Simulation summary

At the r²SCAN+rVV10//rev-vdW-DF2 level, the reaction Ru(PhEt)(chd)* → Ru(PhEt)* + chd* on Ru(10-15) precovered with 11.8 H per nm² (1.69 nm² cell, PhEt: ethylbenzene, chd: 1,3-cyclohexadiene) (remark: the same calculation in rev-vdW-DF2 missed its lab check on clean surfaces' barriers; an adsorbate's ring lies on the surface, and has nearly left its metal; the barrier may be far too high, as the top wasn't joined to the reactant; no saddle, as the path falls straight to the products) shows an energy of the proposed path's top above the adsorbed reactant of 0.90 eV.
At the optB88-vdW//rev-vdW-DF2 level, the elementary step RuCl2(CO)3* → RuCl(CO)3* + Cl* on RuAl(100) (Al termination) with CH3CH(CH2)CH3 pre-adsorbed at 1.9 per nm² (slab area 1.07 × 10⁻¹⁴ cm² per cell) (remark: the same calculation in rev-vdW-DF2 missed its lab check on clean surfaces' barriers; it may split as it lands; no saddle was found on the path; the top lies below the separated reactants or products) shows an energy of the proposed path's top above the adsorbed reactant of -0.02 eV.
At the r²SCAN+rVV10//rev-vdW-DF2 level, the reaction Co(CH2CHCH)* → Co* + CH2CHCH* on Co/Si-terminated CoSi2(110) (remark: the same calculation in rev-vdW-DF2 missed its lab check; the barrier may be far too high, as the top wasn't joined to the reactant; no saddle, as the path falls straight to the products) shows an energy of the proposed path's top above the adsorbed reactant of 0.42 eV.
According to RPBE//rev-vdW-DF2, Ir–hfac bond scission in Ir(hfac)* on iridium(100), leaving Ir* and hfac* (hfac: hexafluoroacetylacetonate) (remark: an earlier saddle may be higher; no saddle was found on the path) has an energy of the proposed path's top above the adsorbed reactant of 0.66 eV.
According to r²SCAN+rVV10//rev-vdW-DF2, the reaction MoOF4* → MoF4* + O* on Mo(110) precovered with 14.3 Al per nm² (1.12 nm² cell) (remark: the same calculation in rev-vdW-DF2 missed its lab check on clean surfaces' barriers; an adsorbed state may be short-lived; it may split as it lands; the barrier may be far too high, as the path may not begin at the reactant's lowest pose; the barrier may be far too high, as the top wasn't joined to the reactant; no saddle, as the path falls straight to the products) has an energy of the proposed path's top above the adsorbed reactant of 0.53 eV.
At the r²SCAN+rVV10//rev-vdW-DF2 level, the elementary step N2O* → N2* + O* on CH2CHCH2-covered Rh(111) with 3.0 preadsorbed CH2CHCH2 per nm² (slab area 1.01 × 10⁻¹⁴ cm² per cell) (remark: the same calculation in rev-vdW-DF2 missed its lab check on clean surfaces' barriers; no saddle was found on the path; the slab's lower magnetic state isn't used) shows an energy of the proposed path's top above the adsorbed reactant of 0.00 eV, an energy of the proposed path's top above the separately adsorbed products of 2.52 eV, an energy of the proposed path's top relative to the gas-phase reactant of -0.95 eV and an energy of the proposed path's top less that on the clean surface, both relative to the gas of -0.39 eV.
At the RPBE//rev-vdW-DF2 level, the reaction Ti(CH3)2Cp2* → Ti(CH3)Cp2* + CH3* on Si-terminated C54-TiSi2(111) precovered with 5.5 I per nm² (slab area 1.82 × 10⁻¹⁴ cm² per cell) (remark: the surface itself rearranges; no saddle, and the path may rise further; the reactant is unbound in this method, so this means little) shows an energy of the proposed path's top above the adsorbed reactant of 0.65 eV.